DFT results

Calculations on the band of the antisymmetric deformation of CH3 bonded to N (the lower in wavenumber of 2 such; one mode per cell) at the reacting site after the step SiMe3(NMe2) → SiMe3* + NMe2* on Cu(111) with no preadsorbed species (in-plane cell area of 0.9 nm²) with r2SCAN+rVV10 (remark: not checked against measurements; the product may have lower forms) yield an integrated IR absorption intensity per cell, polarised along the surface normal of 0.0 km/mol.